compound, space group, functional, bulk modulus [GPa]
CoFe5Ge6, "P2/m, #10", r2SCAN, 124
CMo2Zn, "R3m, #160", r2SCAN, 195
La4Pd5Pt2, "P2/m, #10", r2SCAN, 97
MoPd2Pt3, "Cmmm, #65", r2SCAN, 250
Fe6P4Ta, "P-6m2, #187", r2SCAN, 156
MgGa5Al, P4/mmm, r2SCAN, 61
Al2Hf3, "P42/mnm, #136", r2SCAN, 122
AlIrPtTi, "I-4m2, #119", r2SCAN, 234
As3In5Se3, "Pmm2, #25", r2SCAN+rVV10, 39
C18H22N4O8, P-1, r2SCAN+rVV10, 18
NbO24P6Sb3, "R3, #146", r2SCAN, 62
C12H14O4Zn, "Cc, #9", r2SCAN+rVV10, 22
CuHg2GaSe4, I-4, r2SCAN+rVV10, 62
Nb3O6Ti, "R-3, #148", r2SCAN+U, 164
Al2NNiZr3, "Fd-3m, #227", r2SCAN, 162
C16H32O4, "P-1, #2", r2SCAN+rVV10, 11
Mn3PSe8, R-3m, r2SCAN+rVV10, 37
Cs2O12W3Zr, "C2, #5", r2SCAN, 92
AlAu4, "Cmmm, #65", r2SCAN, 128
HfInZn, "P63/mmc, #194", r2SCAN, 111
LaPd2Sc, "P4/mmm, #123", r2SCAN, 91
Ag2AlPdSc4, "R-3m, #166", r2SCAN, 94
ZnVO3F, P21/m, r2SCAN, 130
AlAuDy, "Pnma, #62", r2SCAN, 104